We ran PBEsol on HSE06 geometries on the model's 19 Al atoms bonded to five O in the amorphous Al2O3 in a stack of amorphous Si₃N₄ capped with amorphous Al₂O₃ (remark: atoms' shifts narrowly missed their lab check; one small model of the interface; the frozen core made Al's shifts 12% off in test molecules) and found that its mean initial-state Al 2p binding-energy shift (relative to the mean line inside the amorphous Al2O3) is -0.08 eV, its lowest initial-state Al 2p binding-energy shift (relative to the mean line inside the amorphous Al2O3) is -0.67 eV and its highest initial-state Al 2p binding-energy shift (relative to the mean line inside the amorphous Al2O3) is 0.57 eV.
We ran PBEsol on HSE06+D3(BJ) geometries on the model's 27 Al atoms bonded to four O in the amorphous Al2O3 in a stack of a-Al₂O₃-coated MoS₂ monolayer (remark: atoms' shifts narrowly missed their lab check; one small model of the interface; the frozen core made Al's shifts 12% off in test molecules) and found that its mean initial-state Al 2p binding-energy shift (relative to the mean line inside the amorphous Al2O3) is -0.08 eV, its lowest initial-state Al 2p binding-energy shift (relative to the mean line inside the amorphous Al2O3) is -0.71 eV and its highest initial-state Al 2p binding-energy shift (relative to the mean line inside the amorphous Al2O3) is 0.83 eV.
We ran PBEsol on HSE06 geometries on the model's 6 Al atoms bonded to six O in the amorphous Al2O3 in a stack of amorphous InGaZn₄O₇ capped with amorphous Al₂O₃ (remark: atoms' shifts narrowly missed their lab check; one small model of the interface; the frozen core made Al's shifts 12% off in test molecules) and found that its mean initial-state Al 2p binding-energy shift (relative to the mean line inside the amorphous Al2O3) is 0.01 eV, its lowest initial-state Al 2p binding-energy shift (relative to the mean line inside the amorphous Al2O3) is -0.36 eV and its highest initial-state Al 2p binding-energy shift (relative to the mean line inside the amorphous Al2O3) is 0.65 eV.
When the model's 2 Al atoms bonded to three O and one Pt in the amorphous Al2O3 in a stack of amorphous Al₂O₃ sandwiched between two Pt(111) electrodes is calculated with PBEsol on r²SCAN geometries (remark: atoms' shifts narrowly missed their lab check; one small model of the interface; the shift's zero is unsure by a few tenths of an eV; the frozen core made Al's shifts 12% off in test molecules), the mean initial-state Al 2p binding-energy shift (relative to the mean line 3 to 5.5 Å from the metal in the amorphous Al2O3) is -0.10 eV, the lowest initial-state Al 2p binding-energy shift (relative to the mean line 3 to 5.5 Å from the metal in the amorphous Al2O3) is -0.32 eV and the highest initial-state Al 2p binding-energy shift (relative to the mean line 3 to 5.5 Å from the metal in the amorphous Al2O3) is 0.13 eV.
We ran PBEsol on HSE06 geometries on the model's 16 Al atoms bonded to four O in the amorphous Al2O3 in a stack of Al₂O₃ film on the GaN(0001) substrate (remark: atoms' shifts narrowly missed their lab check; one small model of the interface; the glass has partly ordered; the frozen core made Al's shifts 12% off in test molecules) and found that its mean initial-state Al 2p binding-energy shift (relative to the mean line inside the amorphous Al2O3) is -0.15 eV, its lowest initial-state Al 2p binding-energy shift (relative to the mean line inside the amorphous Al2O3) is -0.64 eV and its highest initial-state Al 2p binding-energy shift (relative to the mean line inside the amorphous Al2O3) is 0.33 eV.
We ran PBEsol on HSE06 geometries on the model's 4 Al atoms bonded to six O in the amorphous Al2O3 in a stack of Al2O3 on In-terminated InAs(001) (remark: atoms' shifts narrowly missed their lab check; one small model of the interface; the frozen core made Al's shifts 12% off in test molecules) and found that its mean initial-state Al 2p binding-energy shift (relative to the mean line inside the amorphous Al2O3) is 0.18 eV, its lowest initial-state Al 2p binding-energy shift (relative to the mean line inside the amorphous Al2O3) is 0.06 eV and its highest initial-state Al 2p binding-energy shift (relative to the mean line inside the amorphous Al2O3) is 0.36 eV.